Computed values

Crystal	Space group	Case	Theory	Remark	Directionally averaged hole effective mass (harmonic mean) [m0]
C7H8N4Te	P21	-	r²SCAN+rVV10	doubtful	4.535
GeBr2	P63mc, No. 186	-	MS2	-	1.761
C2N4O4Se3	C2/c, No. 15	at the lattice parameters of C2N4O4S3	rVV10	-	1.706
CH4N2S	P21/c, No. 14	-	r²SCAN+D4	-	3.451
ordered Cd0.375Mg0.625Se0.5Te0.5	R3m, No. 160	-	r²SCAN	-	0.394
C6H5BrN2	P-1, No. 2	-	rVV10	doubtful	3.588
C16H10ZnN4O2	P-1	-	LDA	-	2.659
GaBN2	P-4m2, No. 115	+2% axial strain in the [110] direction	HSE06	doubtful: the result may have an error that comes from the set-up or the analysis	0.546
Xe	Im-3m, No. 229	-	PBEsol+D3(BJ)-ATM	doubtful	1.290
ordered Sn0.125Ge0.125Si0.75	I-4, No. 82	(100)-plane biaxial strain: +2.4%, cell clamped out of plane	r²SCAN-L	-	0.174
C10O10Mn2	C2/c, No. 15	-	vdW-DF2	doubtful	9.107
Zn4AtI7	Cm, No. 8	-	r²SCAN	doubtful	0.716